Calculated properties

Compound, Space group, Case, Method, Remark, Result
"sphalerite-structure GaN:(Zn,Sn) with 12.5 at.% Zn and 12.5 at.% Sn relative to all cations", -, "fully relaxed Ga36Zn6Sn6N48 supercell, one special quasi-random structure", r2SCAN meta-GGA, not checked against measurements, lattice parameter a 4.566 Å
protolytic elimination of HBr from W(OH)2Br3 + H2O to form W(OH)3Br2 in the gas phase, -, -, PW6B95-D3(BJ)//ωB97X-D3(BJ), the same calculation in ωB97M-V missed its lab check on activation energies; the saddle lies below the separated products; strong spin-orbit coupling is left out, H(TS) − H(separated reactants) at 298 K on the doublet (S = 1/2) surface 13.8 kJ/mol
Ta_2 cluster on monolayer MoTe2, -, "lowest-energy structure found, unreacted with the surface", HSE06+D3(BJ)//r2SCAN+rVV10, the same calculation in r2SCAN+rVV10 missed its lab check; rests on an intact structure that is metastable against reacting with the surface, per-atom dissociation energy of the supported cluster into isolated adatoms 1.11 eV; detachment energy of one atom to an isolated adatom 2.22 eV
single adatom of Ag on a one-layer-thick MoSe2 sheet, -, not reacted with the substrate, r2SCAN+rVV10, this method missed its lab check, "adatom adsorption energy vs. free atom, sign chosen so that positive means bound 0.84 eV"
Ge-I, -, "nitrogen–carbon defect pair (N_Ge–C_Ge), at the measured lattice, charge 0, spin 1/2, about C3v symmetry, nucleus: C with 3 Ge at 1.99 Å, part of the defect and with the most spin", HSE06 hybrid DFT, -, smallest-magnitude principal value of the ¹³C hyperfine tensor 44.9 MHz; intermediate-magnitude principal value of the ¹³C hyperfine tensor 44.9 MHz; principal ¹³C hyperfine coupling constant of largest magnitude 214 MHz; core-polarization contribution to the ¹³C isotropic hyperfine coupling constant -68.6 MHz
bare molybdenum (110) substrate, -, "band of the C-H stretch of CH3 bonded to Mo and Si (the lower in wavenumber of 2 such; 2 modes per cell) at the reacting site before the step Cl* + SiMe3* → SiMe3Cl (earlier: SiMe3Cl dissociates at its bond to Cl), in-plane cell area of 1.1 nm²", r2SCAN+rVV10, such values missed their lab check in r2SCAN+rVV10, lowest harmonic frequency in the band 2588 1/cm; max. harmonic freq. in the band 2605 1/cm
a single Re adatom on Ir(111), -, unreacted with the surface, r2SCAN+rVV10, this method missed its lab check, "adatom adsorption energy vs. free atom, sign chosen so that positive means bound 5.55 eV"
a free-standing (001) film of 6 cation layers cut from monoclinic (P21/c) Hf0.5Zr0.5O2, -, "Hf and Zr in alternate planes, 2×1 cell, bare, doped with 1 Ba for Hf and 1 O vacancy per 53 Å² cell, dopants in the second cation layer at the face with the lower vacuum level before doping", LDA on r2SCAN+rVV10 geometries, the same calculation in r2SCAN+rVV10 missed its lab check, "Ba segregation energy, middle-of-film reference, negative if energetically favored -1.080 eV per Ba"
glassy InGaZnO4, -, metal atom (of those within 4 Å) whose 1s level changes most at an O vacancy (charge +2), HSE06 on r2SCAN geometries, such values missed their lab check; a learned potential made the glass; some sites include a lasting rearrangement of the glass, "⁶⁷Zn QCC magnitude (C_Q), avg. of 36 sites where the metal is Zn 36.5 MHz; minimum magnitude of the ⁶⁷Zn quadrupolar coupling constant C_Q over 36 sites where that atom is Zn 11.6 MHz; max abs(C_Q) of ⁶⁷Zn over 36 sites where the atom is Zn 59.0 MHz; 1σ variation over 36 Zn sites in the unsigned ⁶⁷Zn NMR quadrupolar coupling C_Q 14.2 MHz; ⁶⁷Zn NQCC magnitude abs(C_Q), averaged over the 13 sites where it is bonded to 3 O 51.2 MHz; ⁶⁷Zn NQCC magnitude abs(C_Q), averaged over the 23 sites where it is bonded to 4 O 28.2 MHz"
reaction AlH3(N(CH3)3)* → AlH2(N(CH3)3)* + H* on Al-terminated Al3Ti(110) precovered with 17.1 Al per nm², -, in-plane cell area 1.4 nm², RPBE//rev-vdW-DF2, the saddle has no imaginary mode on a rigid slab, "E_TS − E_IS, with the adsorbed reactant as initial state 0.23 eV; transition-state energy relative to the gas-phase reactant 0.07 eV; transition-state destabilization relative to the clean surface, both energies referenced to the gas (positive = less stable) 0.54 eV"
Ta2AlC, P63/mmc, Fe on C's site, PBEsol on r2SCAN geometries, not checked against measurements, "Fe impurity formation energy, referenced to bulk Fe and diamond 5.33 eV"
ZrC, Fm-3m, "W migration by the vacancy mechanism, on Zr's site, paired with a vacancy of Zr", optB86b-vdW on r2SCAN geometries, not checked against measurements; a lower path may be missing; activation energies built on it missed their lab check, "migration barrier in all three dimensions 6.01 eV; highest saddle-point energy for solute jumps, relative to the most stable solute–vacancy pair 6.01 eV"